ordered Cs0.2Rb0.8I(11-20) surface in R-3m, thickness t = 5.2 Å; SG4; calculated energy band gap: 3.82 eV
Zr2PdAl2(100) surface in P4/mbm, thickness t = 19.4 Å; HSE06 hybrid DFT; calculated energy band gap: 0.00 eV
AuAgSn2(001) surface in P21/m, thickness t = 21.1 Å; HSEsol; calculated energy band gap: 0.00 eV
Co2Al3 in R-3m, (10-11) surface, 4.7 Å film; r2SCAN meta-GGA; calculated energy band gap: 0.00 eV
FrLi2AgS2 in C2/m; HSE06 hybrid DFT; calculated energy band gap: 3.44 eV
TaRh2Ga in P4/mmm, (110) surface, 6.1 Å film; r²SCAN+SOC; calculated energy band gap: 0.00 eV
AgCdGaTe3 in Cm; r2SCAN meta-GGA; calculated energy band gap: 0.28 eV
PtNi2Cu3(11-20) surface in P3m1, thickness t = 3.9 Å; HSE06 hybrid DFT; calculated energy band gap: 0.00 eV
Fr2NbBr6(110) surface in Fm-3m, thickness t = 15.2 Å; HSE06 hybrid DFT; calculated energy band gap: 0.00 eV
CaMgP2Se6 in R3; DFT-LDA; calculated energy band gap: 2.07 eV
V (vanadium), thin film exposing the (111) face, thickness ≈ 8 Å, Ta substituted for the outermost V; HSE06 hybrid DFT; calculated energy band gap: 0.00 eV
Cd2BiSbO6 in R3; TM; calculated energy band gap: 1.78 eV